Simulation summary

reaction RuCp2* → Ru(cyclo[CCHCHCHCH])(Cp)* + H* on Ru(0001) precovered with 7.5 NH per nm², cell cross-section 1.59 nm^2 | rev-vdW-DF2 (remark: this method missed its lab check on clean surfaces' barriers; any barrier to entering the layer is left out) | energy of the transition state relative to the gas-phase reactant: -0.26 eV
amorphous ternary oxide containing indium and zinc in a mole ratio of 1 to 5, O atom (bonded to 3 Zn; 2.86 Å from the defect) at an O vacancy holding one H (charge +1; as H on metal; the missing O was bonded to 4 Zn; nearest metals Zn at 2.0 Å, Zn at 2.1 Å, Zn at 2.2 Å, Zn at 2.6 Å and Zn at 3.6 Å) | HSE06 on r2SCAN geometries (remark: such values missed their lab check; a learned potential made the glass; includes a lasting rearrangement of the glass) | quadrupole coupling C_Q of ¹⁷O: 2.98 MHz
gas-phase dissociation Sn(hmds)⁻ → Sn + hmds⁻, hmds: bis(trimethylsilyl)amido | ωB97M-V//ωB97X-D3(BJ) (remark: not checked against measurements; an atom's spin-orbit lowering may be too small) | dissociation energy at 0 K: 1.69 eV
B–Sb pair (neutral atoms, isolated), lowest state found, impact parameter b = 0, vs. E_cm | scalar-relativistic ωB97M-V (remark: not checked against measurements) | distance of closest approach (at 1 eV): 1.592 Å | distance of closest approach (at 3 eV): 1.504 Å | distance of closest approach (at 10 eV): 1.333 Å | distance of closest approach (at 30 eV): 1.108 Å | distance of closest approach (at 100 eV): 0.834 Å | distance of closest approach (at 300 eV): 0.616 Å
CNH adsorbed on the Si-terminated TiSi(210) surface (b < c < a) | RPBE//rev-vdW-DF2 (remark: the same calculation in rev-vdW-DF2 missed its lab check) | formation energy (against CH4(g), NH3(g) and H2(g)): 2.57 eV
α-cristobalite SiO2(101) with a single-silanol density of 4.9 nm⁻², band of the O-Si stretch of SiH3 bonded to O (mixed with the Si-O stretch of O bonded to Hf and Si; symmetric Hf-O stretch of O bonded to Hf and Si; one mode per cell) at the reacting site after the step Hf-O-H* + SiH3(NiPr2) → Hf-O-SiH3* + HNiPr2 (earlier: HfCl4 binds at O-H and loses Cl as HCl, then H2O replaces the grafted group's Cl with OH, releasing HCl (three times)), supercell cross-section 1.6 nm² | DFT-PBEsol (remark: the product may have lower forms) | mean length of the stretching bonds: 1.644 Å
Cl-transfer step from adsorbed SiClCH3 to the Ir(111) surface, SiClCH3* → SiCH3* + Cl* | harmonic transition-state theory on rev-vdW-DF2 (remark: this method missed its lab check on barriers) | log10 of the forward rate constant in s⁻¹ (200 °C): 11.4 | log10 of the forward rate constant in s⁻¹ (300 °C): 11.7 | log10 of the forward rate constant in s⁻¹ (400 °C): 11.9 | log10 of the backward rate constant in s⁻¹ (300 °C, per site at unit coverages): 9.5
gas-phase dissociative electron attachment e⁻ + NiCl2(SMe2) → NiCl2⁻ + Me2S | B2GP-PLYP-D3(BJ)//ωB97X-D3(BJ) (remark: not checked against measurements) | thermochemical threshold energy at 0 K: -2.27 eV
dissociative ionization of gaseous TiClI into TiCl + I⁺ + 2 e⁻ by electron impact | ωB97M-V//ωB97X-D3(BJ) (remark: not checked against measurements; includes a large, rough spin-orbit shift) | thermochemical threshold energy at 0 K: 13.84 eV
amorphous ternary oxide containing indium and gallium in a mole ratio of 3 to 1, Ga atom (with a share of the trapped electrons; neighbours O at 1.91, 1.94 and 2.02 Å; nearest metal In at 2.91 Å; 1.58 Å from the defect) at an O vacancy (charge 0; the missing O was bonded to 2 In and 1 Ga; nearest metals Ga at 1.6 Å, In at 2.2 Å, In at 2.6 Å, Ga at 3.0 Å and In at 3.6 Å) | LAK on r2SCAN geometries (remark: such values missed their lab check; a learned potential made the glass) | quadrupole coupling C_Q of ⁷¹Ga: -21.2 MHz | field-gradient asymmetry η: 0.76
gaseous InH(NH3), name: amminehydridoindium | binary-encounter-Bethe (BEB) theory on Hartree-Fock orbitals with an ωB97M-V threshold (remark: not checked against measurements) | electron-impact ionization rate coefficient (Maxwellian electrons, kT = 2 eV): 1.3e-15 m³/s | electron-impact ionization rate coefficient (Maxwellian electrons, kT = 3 eV): 5.8e-15 m³/s | electron-impact ionization rate coefficient (Maxwellian electrons, kT = 5 eV): 2.3e-14 m³/s | electron-impact ionization rate coefficient (Maxwellian electrons, kT = 10 eV): 8.1e-14 m³/s
aqueous oxidation of the Si-Si bond of SiH3-SiH3 (a cluster model of silicon) by H2O2 with F⁻, 3 further explicit waters, etchant at 1 mol/L, its parts already together, an alternative to the lowest path found, multistep oxidation | LC-ωPBE-D3(BJ)/SMD//B3LYP-D4 (remark: this method missed its lab check) | Gibbs energy barrier at 25 °C (largest rise from the reactants or any minimum reached first): 125.2 kJ/mol
gas-phase reaction Co(Me-amd)2 → Co(Me-amd) + Me-amd, Me-amd: N,N'-dimethylacetamidinato | a collision-limit estimate on PBE0-D3(BJ) (remark: not checked against measurements; a ground state's spin is unsure) | log10 of an upper bound on the high-pressure rate constant in s⁻¹ (200 °C): -24.0 | log10 of an upper bound on the high-pressure rate constant in s⁻¹ (300 °C): -16.4 | log10 of an upper bound on the high-pressure rate constant in s⁻¹ (400 °C): -11.0
amorphous ternary oxide containing gallium and zinc in a mole ratio of 1 to 5, O atom (neighbours Zn at 1.92 Å (which has 3 O), Zn at 1.94 Å (4 O), Zn at 2.00 Å (4 O), Zn at 2.15 Å (5 O); 3.61 Å from the defect) at an O vacancy (charge +1; the missing O was bonded to 5 Zn; nearest metals Zn at 2.2 Å, Zn at 2.2 Å, Zn at 2.3 Å, Zn at 2.4 Å and Zn at 2.7 Å) | HSE06 on r2SCAN geometries (remark: not checked against measurements; a learned potential made the glass; it may ionize in a larger cell; this form is never the stable one in HSE06) | isotropic ¹⁷O hyperfine coupling: -39.7 MHz | principal ¹⁷O hyperfine value (smallest in size): -30.2 MHz | principal ¹⁷O hyperfine value (middle in size): -30.5 MHz | principal ¹⁷O hyperfine value (largest in size): -58.4 MHz
amorphous Ta2O5 with 4.7 OH/nm², reaction O-H* + SiMe2(NMe2)2 → O-SiMe2(NMe2)* + HNMe2 (SiMe2(NMe2)2 = bis(dimethylamino)dimethylsilane), 1.27 nm² surface unit cell, gas-phase pressure of 10 Pa | transition-state theory on r2SCAN+rVV10 (remark: this method missed its lab check on sticking probabilities; a lower path may exist; one patch of a glass that a learned potential made; the saddle may be that of another motion; the slab has a lower form; with estimated vibrations) | log10 of the net rate per site in s⁻¹, ignoring competing reactions (150 °C): 4.3 | log10 of the net rate per site in s⁻¹, ignoring competing reactions (250 °C): 4.3 | log10 of the net rate per site in s⁻¹, ignoring competing reactions (350 °C): 4.2 | log10 of the net rate per site in s⁻¹, ignoring competing reactions (450 °C): 4.0
bare W(110), trichloro(cyclopentadienyl)hafnium adsorbed on a full inhibitor layer of (dimethylamino)trimethylsilane (bound by SiMe3(NMe2) → SiC5H14N* + ½ H2; 2.0 per nm²), less one molecule per cell,, 1.48 nm² cell | r2SCAN+rVV10 (remark: not checked against measurements) | molecular adsorption energy (negative if bound): -3.17 eV